Calculated properties

When TiNbN<sub>2</sub> [#141] is calculated with PBE, the mass per unit volume is 6.875 g/cc, the mean nearest-neighbour distance is 2.138 Å, the length of lattice vector a is 4.337 Å, the cell parameter along the c axis is 8.669 Å and the minimum pair distance r<sub>min</sub> around Nb sites is 2.169 Å.